Computed values

1. zinc blende GaN co-doped with 8.33% Li and 8.33% Ta on the cation sites, zero pressure, one Ga40Li4Ta4N48 SQS: r2SCAN+rVV10 crystal volume per cation-sublattice site 23.12 Å3
2. ordered Hf0.5Zr0.5O2 (space group Pc), O-site N, O site, CN = 2 Hf + 2 Zr, ⟨d⟩ = 2.19 Å, M = 1 μB (q = +4) and 0 μB (q = +3): DD-r2SCAN (remark: it has rearranged away from the named sites; one charge is never the lowest (negative U)) generalised configuration coordinate offset ΔQ between the +4 and +3 charge states 3.10 amu^½ Å, maximum atomic displacement between charge states +4 and +3 0.17 Å
3. α-quartz SiO2(0001) with 9.7 geminal silanols per nm², after adding 2.8 HCl per nm², one impact of a neutral 25 eV Ar atom, incident along the normal, aimed at a point 0.1 Å from the highest Si atom, on a line that passes 1.83 Å from H 1.2 Å above the top and 1.46 Å from H 0.7 Å above the top, slab at 0 K, depths below the host's highest atom, negative above it: r2SCAN molecular dynamics (remark: the total energy wasn't well conserved; one trajectory, not a mean) Ek(slab) after 291.1 fs 6.60 eV, Ek(slab) after 413.3 fs 4.72 eV
4. non-crystalline As2Se3, reaction As-As + HF → As-F + H-As of one molecule with one As-As bond, reacting bond 2.55 Å long, chosen for a low transition-state energy, attacked atom As bonded to 2 Se and 1 As, leaving atom As bonded to 2 Se and 1 As, angles 101° and 103° to the bond: transition-state theory on r2SCAN+rVV10 (remark: not checked against measurements; a learned potential made the glass; other bonds change too; the highest of 3 saddles; no tunnelling or back reaction) pre-exponential factor including the ZPE term at 25 °C (log10 of the value in s⁻¹) 13.1, base-10 logarithm of the unimolecular rate constant in s⁻¹ for reaction of the pre-reactive complex at 400 °C 3.1, log₁₀ of the pseudo-first-order rate constant per bond in s⁻¹, in equilibrium with gas at 1 bar and 400 °C 0.2, pre-exponential factor including the ZPE term at 400 °C (log10 of the value in s⁻¹) 12.2, base-10 logarithm of the unimolecular rate constant in s⁻¹ for reaction of the pre-reactive complex at 900 °C 6.7, log₁₀ of the pseudo-first-order rate constant per bond in s⁻¹, in equilibrium with gas at 1 bar and 900 °C 2.6
5. amorphous HfO2 with 6.7 OH groups/nm², surface O atom (bonded to H and Hf, and to Si of the adsorbate; accepting an H bond from O; level with the adsorbate-free surface's top heavy atom) beside intact adsorbed SiF2, areal coverage of 0.84 per square nanometer: PBEsol ΔSCF on r2SCAN+rVV10 geometries (remark: its lab check passed, but had no case like this; one small patch, and a learned potential made the glass) binding energy Eb of the oxygen 1s level with respect to the vacuum level of the surface without adsorbates (calibrated to one measured line) 537.36 eV, ΔEB(O 1s) relative to the substrate line 2.85 eV
6. 4H-SiC (space group P63mc), B on C's site next to Be on Si's site, 4H polytype, charge -1, on the C site with 4 Si at 1.89 Å and the Si site with 4 C at 1.89 to 1.90 Å: r²SCAN (remark: such values missed their lab check; the frozen core may make Si's shifts 10 to 20% too large) Si 2p binding-energy shift from the defect-free crystal in the initial-state approximation (average of 3 atoms 2.5 Å from the defect center) -0.89 eV, Si 2p binding-energy shift from the defect-free crystal in the initial-state approximation (average of 2 atoms 3.2 Å from the defect center) -0.52 eV, Si 2p binding-energy shift from the defect-free crystal in the initial-state approximation (average of 2 atoms 3.6 Å from the defect center) -0.48 eV, Si 2p binding-energy shift from the defect-free crystal in the initial-state approximation (average of 2 atoms 3.8 Å from the defect center) -0.40 eV
7. orthorhombic Cu3Al (space group Pmmn), unsupported (100) film with a thickness of 0.42 nm, made, a shorter than b, 2 atomic layers: RPBE on rescaled r2SCAN geometries (remark: this method missed its lab check on elements' work functions) work function 4.44 eV
8. aqueous-phase scission of the tin–oxygen bond in Sn(OH)2F-OSn(OH)3 (a molecular model for SnO2) by H2O2 (whose oxygen–oxygen bond stays intact), 3 extra explicit H2O, [etchant] = 1 M, incoming ligand coordinates to the metal first: ωB97M-V/SMD//B3LYP-D4 (remark: this method missed its lab check; the metal has fewer neighbors than in many solids, so may react far more easily than its film; the metal may hold too few waters; ωB97M-V's barriers on metals are below measured ones; forms with a further bridge, which can be much lower, were left out) gas-phase electronic component of the free-energy barrier at 25 °C 96.8 kJ/mol, contribution of implicit solvation to the free energy of activation at 25 °C -46.5 kJ/mol, zero-point vibrational energy (ZPVE) contribution to the Gibbs energy of activation at 25 °C -1.1 kJ/mol, thermal contribution to the activation enthalpy (excluding zero-point energy) at 25 °C -1.7 kJ/mol, activation entropy term −TΔS‡ at 25 °C 3.0 kJ/mol
9. gas-phase protolysis MoCp2Cl2 + HCOOH → Mo(HCOO)CpCl2 + CpH: PBE0-D3(BJ)//ωB97X-D3(BJ) (remark: the same calculation in ωB97M-V missed its lab check on transition metals' reaction enthalpies) ΔrH(298 K) 47.0 kJ/mol
10. reaction HCOOH* → HCO* + OH* on Ru(10-15) precovered with 1.2 dmbd per nm², 1.69 nm² cell, dmbd: 2,3-dimethylbutadiene: harmonic transition-state theory on optB88-vdW//rev-vdW-DF2 (remark: the same calculation in rev-vdW-DF2 missed its lab check on clean surfaces' barriers; any barrier to entering the layer is left out) decadic logarithm of the reactive sticking coefficient at 300 °C in the absence of blocking by the layer 0.0
11. initially clean Cu(100) after adsorption of 11.8 S atoms per nm², 1.01 nm² slab cell: r2SCAN+rVV10 (remark: a rebuilt layer, which a real surface needn't reach; from a provisional projection) mean S–Cu pair ICOHP for added S located more than 0.6 Å below the topmost of its 6 bonded Cu -1.52 eV, average S-Cu bond order (ICOBI) for added S bonded to 6 Cu (at least one of them more than 0.6 Å above the S) 0.20
12. gaseous MgCp2(NH3), name: amminebis(cyclopentadienyl)magnesium: ωB97M-V//ωB97X-D3(BJ) contribution of carbon 2p atomic orbitals to the molecular orbital that loses an electron on vertical ionization 98 %, rms radius of the hole orbital for vertical ionization 2.6 Å